Computed values

Calculations on V6IrGa in Pm-3, no. 200 with r2SCAN meta-GGA (remark: metallic, and in good metals electrons carry most of the heat) yield an electronic thermal conductivity LσT at 300 K (Wiedemann–Franz) of 9.3 W/(m·K), a bulk modulus divided by modulus of rigidity of 2.16, a speed of sound (longitudinal) of 6.35 km s⁻¹, a shear wave velocity of 3.40 km s⁻¹, an average elastic wave velocity vm of 3.79 km s⁻¹, a characteristic Debye temperature Θ of 475 K and a minimal lattice thermal conductivity (k_min) of 1.3 W/(m·K).
Calculations on Cs3Cu2Br5 in Pnma, no. 62 with r2SCAN+rVV10 yield a splitting of the top two valence bands of 0.00 eV.
With r2SCAN+rVV10 shifted to the HSE06 gap, we obtain for C16H14ClNO4 in P-1, no. 2 a long-wavelength refractive index of 1.79, an electronic contribution to the dielectric constant of 3.20, an index of refraction at 589 nm of 1.86, a long-wavelength refractive-index anisotropy of 0.345, an optical birefringence at 589 nm of 0.434 and an Abbe value of 11.
With r2SCAN meta-GGA, we obtain for Ba2MnZn2As2O2 in I4/mmm, no. 139 a N(EF) of 0.051 per eV per atom.
Calculations on HfTiMnIr in F-43m, no. 216 with r2SCAN meta-GGA yield a spectral reflectance R(λ) at 450 nm of 63 %, a spectral reflectance R(λ) at 550 nm of 58 %, a spectral reflectance R(λ) at 633 nm of 57 % and a spectral reflectance R(λ) at 650 nm of 57 %.
With r2SCAN meta-GGA, we obtain for Ce2AuP2O in P-1, no. 2 a net magnetization of 0.33 μB per atom.
Calculations on Zr3Sn2Se8 in C2/m, no. 12 with r2SCAN+rVV10 yield a Vzz(Sn) of 8.23 ×10²¹ V/m² and a quadrupole asymmetry parameter for tin of 0.41.
Calculations on MgGa12Al6 in R-3m with r2SCAN meta-GGA yield an unsigned quadrupole coupling constant (QCC) of Al of 2.44 MHz and a highest NQR transition frequency for Al of 0.706 MHz.
With r2SCAN meta-GGA, we obtain for La3Ag in P4/mmm, no. 123 a real part of the dielectric constant at a wavelength of 633 nm of -13 and an imaginary permittivity ε″ at 633 nm of 19.
With r2SCAN+U, we obtain for YMn4Am3O12 in Pm a formation energy per atom of -2.79 eV/atom.
Calculations on USc2NbC4 in P2/m with r2SCAN meta-GGA yield a formation energy per atom of -0.62 eV/atom.
With r2SCAN+U, we obtain for Li3MnTaO6 in C2 a magnitude of ms(Mn) with SOC of 2.62 Bohr magnetons and a net spin magnetic moment including spin–orbit interaction of 3.00 μB per formula unit.
With r2SCAN+rVV10, we obtain for La4RhPtBr2 in P2/m, no. 10 a theoretical bandgap of 0.00 eV.
Calculations on YRh4B4 in P42/n, no. 86 with r2SCAN meta-GGA yield a mean imaginary dielectric constant ε₂ due to interband transitions at wavelengths of 800 to 2500 nm of 29.
With r2SCAN meta-GGA, we obtain for Sc6AsP2Se3 in C2/m a 3p-projected electron count per P site in the occupied bands of 4.1, an occupied P 3p band center relative to the Fermi level of -3.62 eV, a 4p-projected electron count per Se site in the occupied bands of 4.8 and an occupied Se 4p band center relative to the Fermi level of -4.69 eV.
With r2SCAN meta-GGA, we obtain for Sc3SbP in Pmmn, no. 59 a Sc–P nearest-neighbor distance of 2.63 Å and a Sc–Sb nearest-neighbor distance of 2.90 Å.
Calculations on AgCd2InSe4 in I-42m with r2SCAN+rVV10 yield an electron band mass of 0.09 m₀.
Calculations on Ca2Ag5Zn4 in Fmmm with r2SCAN meta-GGA yield an imaginary part of the interband dielectric function at 0.5 eV of 116, an imaginary part of the interband dielectric function at 0.75 eV of 68, an imaginary part of the interband dielectric function at 1 eV of 43, an imaginary part of the interband dielectric function at 1.25 eV of 23, an imaginary part of the interband dielectric function at 1.5 eV of 17 and an imaginary part of the interband dielectric function at 2 eV of 9.1.
Calculations on Ca2NiCu in P21/m, no. 11 with r2SCAN meta-GGA yield a spectral reflectance R(λ) at 450 nm of 53 %, a spectral reflectance R(λ) at 550 nm of 56 %, a spectral reflectance R(λ) at 633 nm of 54 % and a spectral reflectance R(λ) at 650 nm of 55 %.
Calculations on YAgSb2 in P4/nmm, no. 129 with r2SCAN meta-GGA yield an imaginary part of the interband dielectric function at 0.5 eV of 28, an imaginary part of the interband dielectric function at 0.75 eV of 18, an imaginary part of the interband dielectric function at 1 eV of 13, an imaginary part of the interband dielectric function at 1.25 eV of 14, an imaginary part of the interband dielectric function at 1.5 eV of 17 and an imaginary part of the interband dielectric function at 2 eV of 16.
With r2SCAN meta-GGA, we obtain for CoIn2IO8 in Cmmm a 3d-projected electron count per Co site in the occupied bands of 6.9, a barycentre of the filled part of the Co 3d band referenced to the valence band edge Ev of -3.30 eV, a 5s-projected electron count per In site in the occupied bands of 0.5, a barycentre of the filled part of the In 5s band referenced to the valence band edge Ev of -5.62 eV, a 5p-projected electron count per In site in the occupied bands of 0.7 and a barycentre of the filled part of the In 5p band referenced to the valence band edge Ev of -4.14 eV.
With r2SCAN+rVV10, we obtain for C6H15Cu6NS5 in P-1, no. 2 an electron density-of-states effective mass of 1.1 m₀, an effective density of states for electrons at T = 300 K of 2.9e+19 cm⁻³, an energy of the next conduction band above the lowest one of 0.90 eV, an effective mass of holes of 3.5 m₀, a density-of-states mass md* for holes of 4.9 m₀ and a hole effective density of states (Nv) at 300 K of 2.7e+20 cm⁻³.
Calculations on TaRh5Ga4 in P4/mmm, no. 123 with r2SCAN meta-GGA yield a real part of the dielectric constant at a wavelength of 633 nm of 2.6 and an imaginary permittivity ε″ at 633 nm of 18.
With r2SCAN+rVV10, we obtain for La2PI2 in P-3m1, no. 164 a La–P nearest-neighbor distance of 2.97 Å and a La–I nearest-neighbor distance of 3.28 Å.